Simulation summary

Mo(CO)6 adsorbed on non-crystalline SiO2 after drying, with strained, exposed Si atoms and 1.4 free OH per square nanometre, undissociated, 0.69 molecules/nm² | HSE06-D3//r²SCAN+rVV10 (remark: the same calculation in r2SCAN+rVV10 missed its lab check; one small patch, and a learned potential made the glass; the surface is metastable, as it has a lower form) | binding energy to the surface (negative if bound): -0.77 eV
MeSH adsorbed on bare W(110), undissociated, 0.88 molecules/nm² | vdW-DF2 (remark: the same calculation in r2SCAN+rVV10 missed its lab check; at best metastable, as a reacted form is lower in r2SCAN+rVV10) | binding energy to the surface (negative if bound): -0.93 eV
alpha-tin(II) oxide (P4/nmm, no. 129), aluminum atom occupying a tin lattice site, chemical potentials referenced to the elemental phases | DFT-HSE06 (remark: an unsure finite-size correction; not checked against measurements) | defect formation energy at mid-gap: -2.04 eV | preferred defect charge q with the electron chemical potential at mid-gap: 1 e | charge-state +1 formation energy (EF at the VB maximum): -2.21 eV
neutral O atom interacting with a neutral Au atom in vacuum, most stable electronic state found, E = 0 for the dissociated atoms | scalar-relativistic r²SCAN (remark: not checked against measurements) | pair potential V(r) at r = 0.2 Å: 9867.1 eV | pair potential V(r) at r = 0.25 Å: 6104.3 eV | pair potential V(r) at r = 0.3 Å: 3949.8 eV | pair potential V(r) at r = 0.35 Å: 2643.9 eV | pair potential V(r) at r = 0.4 Å: 1838.8 eV | pair potential V(r) at r = 0.45 Å: 1318.6 eV
gaseous CoOI, name: iodooxocobalt | PBE0-D3(BJ)//ωB97X-D3(BJ) (remark: not checked against measurements) | adiabatic ionization energy (AIE) including structural rearrangement of the cation: 9.40 eV | EA_ad: 2.75 eV
neutral Pd atom interacting with a neutral In atom in vacuum, lowest-energy state found, μ > 0 for In(δ+) polarity | scalar-relativistic r²SCAN | dipole at 0.8 Å internuclear separation: 0.93 D | dipole at 0.9 Å internuclear separation: -0.70 D | dipole at 1 Å internuclear separation: -0.91 D | dipole at 1.1 Å internuclear separation: -0.33 D | dipole at 1.2 Å internuclear separation: -0.51 D | dipole at 1.3 Å internuclear separation: -0.21 D
bare Mo(110), MoO2Cl2 adsorbed on a full inhibitor layer of (diethylamino)trimethylsilane (bound by SiMe3(NEt2) → C4H10N* + SiC3H9*; 1.3 per nm²), 1.54 nm² cell | rev-vdW-DF2//r²SCAN+rVV10 (remark: not checked against measurements) | non-dissociative adsorption energy (negative if bound): -0.99 eV
the reaction Sc(Me-amd)3(g) + 3 [Al(CH3)2Cl]2(g) → Al3Sc(s) + 3 Al(CH3)Cl2(g) + 3 CH3CHNCH3(g) + 9/2 C2H4(g) + 3 HCN(g) + 6 H2(g), Me-amd: N,N'-dimethylacetamidinate | r²SCAN+rVV10//rev-vdW-DF2 (remark: this method missed its lab check, putting depositions too far uphill) | ZPE-uncorrected reaction energy (electronic energies only): 19.00 eV | reaction Gibbs energy at 200 °C with all gaseous species at partial pressures of 1 bar: 7.36 eV | reaction Gibbs energy at 300 °C with all gaseous species at partial pressures of 1 bar: 5.29 eV | reaction Gibbs energy at 400 °C with all gaseous species at partial pressures of 1 bar: 3.23 eV
titanium monoaluminide (P4/mmm, no. 123), Ti randomly substituted for Al, concentration 12% on the aluminum sublattice, 5.9 per 100 sites overall | DFT-PBEsol | typical Al–Al nearest-neighbor distance: 2.81 Å | typical separation of Al from its nearest Ti neighbour: 2.80 Å | typical Ti–Ti nearest-neighbor distance: 2.79 Å
clean NiSi(010) (Pnma setting, b the shortest axis), surface Ni atom (bonded to 6 Si; 2.0 Å below the surface's top heavy atom; one of 4 alike) | PBEsol ΔSCF on r²SCAN+rVV10 geometries (remark: its lab check passed, but had no case like this; the thin slab distorts; the surface is metastable, as it has a lower form; its calibration, in a metal, may not carry over) | Ni 2p3/2 BE (vs. EF, one-point calibration to experiment): 853.50 eV
one Ti adatom on unsupported graphene with one missing C atom, under 6% biaxial tension | HSE06+rVV10 on r²SCAN+rVV10 geometries (remark: the same calculation in r2SCAN+rVV10 missed its lab check) | E_sheet + E_free atom − E_sheet+atom at the most stable site: 8.89 eV | transition-state energy for penetration relative to the free atom: -7.17 eV | most favourable site energy, adatom on the perfect sheet taken as zero: -6.74 eV | transition-state energy for passing through the sheet, relative to an adatom on the pristine sheet: -5.02 eV
glassy InGaZnO4, O atom (bonded to 1 In, 1 Ga and 2 Zn; 3.23 Å from the defect) at interstitial H (charge +1; as a hydroxyl; nearest metals Ga at 2.4 Å, Ga at 2.6 Å, In at 2.7 Å, In at 2.8 Å and In at 2.8 Å) | DFT-r2SCAN (remark: such values missed their lab check; a learned potential made the glass) | ¹⁷O quadrupolar coupling constant C_Q: 4.14 MHz | asymmetry parameter η of the electric field gradient tensor: 0.87
gaseous SiHBrI, name: bromoiodosilyl radical | ωB97X-D3(BJ) | Si–H distance: 1.485 Å | Si–Br distance: 2.207 Å | Si–I distance: 2.408 Å | angle Br-Si-H: 107 ° | angle Br-Si-I: 111 ° | angle H-Si-I: 109 °
unsupported (101) nanosheet comprising 8 cationic layers of orthorhombic Pca21-Hf0.5Zr0.5O2, polar axis c, Hf and Zr in alternate planes, at -3% biaxial strain, bare, faces named by its polarization as cut | one-shot HSE06 on r²SCAN+rVV10 orbitals and geometries (remark: not checked against measurements) | relative energy of the identically strained bulk counterpart (unstrained monoclinic P21/c bulk taken as zero): 144.4 meV per cation
iridium (Fm-3m, no. 225), suspended (111)-oriented film, 1.11 nm in thickness,, 5-atomic-layer slab, ordered F adsorption on the top side at a coverage of 7.8 × 10¹⁴ atoms/cm² | RPBE on rescaled r²SCAN geometries (remark: not checked against measurements) | E_ads per F atom (vs. ½ F2, negative = exothermic, ZPE excluded): -2.14 eV
clean Si-Co-Si trilayer-terminated CoSi2(111), F atom (in BF2; bonded to B; one of 2 alike) of reacted BF3 (split into BF2 (on Co) and F (on Si)), θ = 0.91 nm⁻² | r²SCAN ΔSCF on r²SCAN+rVV10 geometries (remark: not checked against measurements; other products may be lower) | F 1s core-electron binding energy shift (ΔCEBE) relative to F bound to B in an isolated BF3 molecule once the adsorbate-free substrate's work function is added: -4.07 eV | F 1s initial-state shift vs. B-bound F in BF3(g), adsorbate-free surface work function added: -0.67 eV | core-hole screening part of the F 1s CLS relative to F bonded to B in an isolated BF3 molecule, with the pre-adsorption surface work function added to the binding energy: -3.40 eV
NH3* dissociation to NH2* + H* at the (0001) surface of ruthenium | rev-vdW-DF2 (remark: not checked against measurements) | surface reaction energy ΔE, each adsorbate in its own cell: -0.18 eV
MgRh6P4 (P-6m2, no. 187), crystal structure from r2SCAN | DFT-PBEsol | ⟨vF⟩: 3.16 ×10⁵ m/s
a 2-atom Ti cluster on monolayer WS2, lowest form found, unreacted with the surface | HSE06+D3(BJ)//r²SCAN+rVV10 (remark: the same calculation in r2SCAN+rVV10 missed its lab check; rests on an intact structure that is metastable against reacting with the surface) | Eb/n relative to isolated adatoms (positive = attractive): 0.54 eV | single-atom removal energy, referenced to an isolated adatom on the surface: 1.07 eV | E_bind per atom, free-atom reference (positive = stable): 2.38 eV
Si0.5Ge0.5(100)-(2×1), with one H on each dimer atom, after replacing 0.8 H per nm² by Cl, reaction H(surface) + HCl(g) → Cl(surface) + H2(g), 1.23 nm² cell | r²SCAN+rVV10 (remark: this method missed its lab check on metals; one random arrangement of the alloy) | ΔEr averaged over coverage from 0 to this value: -0.87 eV
the gas-phase reaction HfCpEt3 → HfCpEt2 + Et | ωB97M-V//PBE0-D3(BJ) (remark: not checked against measurements) | bond dissociation enthalpy, ΔH_298: 310.9 kJ mol⁻¹ | Gibbs energy change on reaction at 298 K and 1 bar: 255 kJ mol⁻¹ | Gibbs energy change on reaction at 500 K and 1 bar: 215 kJ mol⁻¹ | Gibbs energy change on reaction at 700 K and 1 bar: 176 kJ mol⁻¹
the gas-phase reaction AlF3(NMe3) → AlF3 + NMe3 | a collision-limit estimate on ωB97M-V//PBE0-D3(BJ) (remark: not checked against measurements) | upper-limit estimate of log10(k∞ / s⁻¹) at T = 200 °C: -2.6 | upper-limit estimate of log10(k∞ / s⁻¹) at T = 300 °C: 1.0 | upper-limit estimate of log10(k∞ / s⁻¹) at T = 400 °C: 3.6
polar orthorhombic (Pca21) Hf0.5Zr0.5O2 with Y on 6.25% of the cation sites, Ge on 3.12% of the cation sites and compensating vacancies on 1.56% of the O sites, stress-free, one quasi-random Zr15Hf14Y2GeO63 cell, single domain, axis 1 the long one and 3 along the polarization as counted from fluorite | DFT-PBEsol (remark: not checked against measurements) | piezoelectric tensor element e31: -1.38 C/m² | piezoelectric tensor element e32: -1.39 C/m² | piezoelectric tensor element e15: -0.16 C/m² | piezoelectric tensor element e24: 0.63 C/m²
Si3N4 (amorphous, 4.3 F and 4.3 NH per nm² of surface), reaction F* + BuSH → SBu* + HF (BuSH = butanethiol), lateral cell area 1.16 nm², under 10 Pa of gas | transition-state theory on ωB97M-V//r²SCAN+rVV10 (remark: r2SCAN+rVV10 missed its lab check on sticking probabilities; its edge-sharing tetrahedra may be unusually reactive; one patch of a glass that a learned potential made; the slab has a lower form) | log10(r_net / s⁻¹) per site at 150 °C, competing reactions neglected: -16.4 | log10(r_net / s⁻¹) per site at 250 °C, competing reactions neglected: -13.5 | log10(r_net / s⁻¹) per site at 350 °C, competing reactions neglected: -11.6 | log10(r_net / s⁻¹) per site at 450 °C, competing reactions neglected: -10.1